Calculations on Ca3Ga2O6 in R-3c with PBEsol yield a volume of 13 Å³ per atom.
With SevenNet-0 (machine-learned potential), we obtain for Co21NiPt2 in Immm a volume of 11 Å³ per atom.
Calculations on Nb4Al3 in I4/mmm, #139 (+1.5% biaxial strain in the (001) plane) with PET-OMat-S (machine-learned potential) yield a volume of 18 Å³ per atom.
With LDA, we obtain for VSTe in P2/m a density of states N(E) averaged over approximately E_F ± 0.2 eV of 0.787 states/eV per atom and a largest local spin magnetic moment μ_spin of 0.000 Bohr magnetons.
In experiments on unstrained Cu2ZnSiS4 (wurtz-stannite, Pmn21), the smallest direct gap is 3.32 eV (300 K). With HSE06, we obtain for Cu2ZnSiS4 in Pc, #7 (-1.5% uniaxial strain along [100]) a computed direct band gap of 3.175 eV.
Calculations on Nb3C2 in Cmcm with r2SCAN (remark: doubtful: it includes the strain energy of another functional's geometry) yield a formation energy of -0.6 eV atom⁻¹.
With r2SCAN, we obtain for AgCuHgZrS4 in I-4 a D_calc of 5.355 g cm⁻³, an average nearest-neighbor distance of 2.381 angstrom, a lattice parameter a of 5.753 angstrom, a cell length c of 11.09 angstrom and an average of the 4 shortest interatomic distances from the Zr site of 2.434 angstrom.
Calculations on Co3AlCu2 in Amm2, #38 with EAM (force field) yield a K_0 of 101 GPa.
With r2SCAN, we obtain for CuPdSn6 in R-3, #148 (on the lattice of CuAuSn6) a computed band gap of 0.0 eV.
Calculations on C6H14N4O4Se2 in P-1, #2 with rVV10 yield a Hill shear modulus of 5.15 GPa, a VRH-averaged elastic modulus E of 13.63 GPa and a Poisson's ratio from the Hill-averaged bulk and shear moduli of 0.322.
With PBEsol, we obtain for SrMn2N3 in Cmcm, #63 (-2.25% biaxial strain in the (010) plane) a volume of 13 Å³ per atom.
With HSE06+D3(BJ), we obtain for C7H3F2N in P21/m (at 4 GPa) (remark: doubtful) a direction-averaged hole mass m_h (harmonic mean) of 2.121 m₀.
Calculations on Na2TlPO4 in I-42m, #121 with DSH yield a computed direct band gap of 6.202 eV.
Calculations on In2B2P3Sb in R3m, #160 with PET-MAD-S 1.6 (machine-learned potential) yield a K_0 of 82 GPa.
Calculations on AuPb in P63/mmc, #194 with r2SCAN yield a computed band gap of 0.0 eV.
Calculations on Hf2C in P-3m1, #164 with AM05 yield a c13 of 66.69 GPa, a c33 of 283.2 GPa, a c44 of 33.07 GPa, a Poisson's ratio from the Hill-averaged bulk and shear moduli of 0.297, a polycrystalline longitudinal sound velocity of 4.354 km/s and a v_t (polycrystal) of 2.341 km/s.
Calculations on Mg2SnSiAs4 in I-4, #82 with r2SCAN yield a CBM effective mass of 0.14 m₀.
With HSE06, we obtain for Co3NiAl2 in Cm, #8 (+0.8% biaxial strain in the (100) plane) a total magnetic moment per atom of 1.0 Bohr magnetons per atom.
Calculations on SmSF in P4/nmm, #129 with PBEsol+SOC yield a total magnetic moment per atom of 1.7 Bohr magnetons per atom.
With PBEsol, we obtain for ZrNbHg6 in Amm2, #38 a formation energy of 0.0 eV atom⁻¹.
Calculations on GaB3N2Sb2 in Pm, #6 with rev-vdW-DF2 yield a computed band gap of 0.0 eV.
With rVV10, we obtain for ZrSSe in Pmn21, #31 a volume of 25 Å³ per atom.
With SevenNet-l3i5 (machine-learned potential), we obtain for Cs2InCl5 in P4/mmm, #123 a c44 of 3.12 GPa, a Poisson's ratio from the Hill-averaged bulk and shear moduli of 0.294, a polycrystalline longitudinal sound velocity of 2.190 km/s, a v_t (polycrystal) of 1.183 km/s and a Debye temperature from elastic constants of 116.5 K.
With PBEsol, we obtain for GeBi2S2Te2 in Imm2, #44 a formation energy of -0.1 eV atom⁻¹.